Simulation summary

compound, case, functional, result
F/Mo(100) at a coverage of 5.1 atoms/nm², "recoil ejection of MoF from the surface, outward-normal kick to the whole MoF group incl. shared ligands, 9 Mo-Mo and 1 F-Mo bonds to the surface, Mo 1.48 Å below the highest atom, 0.79 nm² cell, 0 K, single trajectory at 7.331 eV recoil", r2SCAN molecular dynamics, Δr_max of the slab atoms as the ejected MoF comes clear 0.28 Å
Cl/W(110) at a coverage of 7.1 atoms/nm², "recoil ejection of WCl2 from the surface, outward-normal kick to the whole WCl2 group incl. shared ligands, 10 W-W and 4 Cl-W bonds to the surface, W 1.93 Å below the highest atom, 0.85 nm² cell, 0 K, single trajectory at 11.87 eV recoil", r2SCAN molecular dynamics, Δr_max of the slab atoms as the ejected WCl2 comes clear 0.20 Å